We ran DFT-r2SCAN on Zr2MnRu (space group P4/mmm) and found that its average volume per atom is 17.6 A^3/atom. When Tl3VCl6 (space group P21/c) is calculated with r2SCAN+U+rVV10, the average volume per atom is 27.9 A^3/atom. We ran DFT-r2SCAN on F₈Mg₂Pd (space group C2/m) and found that its average volume per atom is 11.6 A^3/atom. We ran DFT-r2SCAN on Cs₂O₆PtSe₂ (space group C2/m) and found that its average volume per atom is 21.7 A^3/atom. We ran DFT-r2SCAN on CuAu3Zn4 (space group R-3m) and found that its average volume per atom is 14.9 A^3/atom. We ran DFT-r2SCAN on MnNi₄Sn (space group C2/m) and found that its average volume per atom is 12.5 A^3/atom. When Ca₁₁Fe₂N₁₀ (space group Cm) is calculated with DFT-r2SCAN, the average volume per atom is 17.4 A^3/atom. We ran r2SCAN+rVV10 on C17H16O3 (space group Pc) and found that its average volume per atom is 8.8 A^3/atom. We ran DFT-r2SCAN on C₂HfTa₃ (space group P3̄m1) and found that its average volume per atom is 14.4 A^3/atom. We ran DFT-r2SCAN on LiO₄PtRh (space group Imma) and found that its average volume per atom is 11.3 A^3/atom. When YSc4Rh2 (space group P21/m) is calculated with DFT-r2SCAN, the average volume per atom is 21.9 A^3/atom. We ran r2SCAN+rVV10 on BaCa₂Cl₈Sr (space group P2/m) and found that its average volume per atom is 30.7 A^3/atom. When RaSiSr (space group Pnma) is calculated with DFT-r2SCAN, the average volume per atom is 37.9 A^3/atom. When NbWCo (space group Fddd) is calculated with DFT-r2SCAN, the average volume per atom is 14.6 A^3/atom. When Al₃Hf₃NiPdRh (space group P6̄) is calculated with DFT-r2SCAN, the average volume per atom is 16.5 A^3/atom. When BGaNa₂Se₄ (space group I4̄) is calculated with DFT-r2SCAN, the average volume per atom is 23.1 A^3/atom.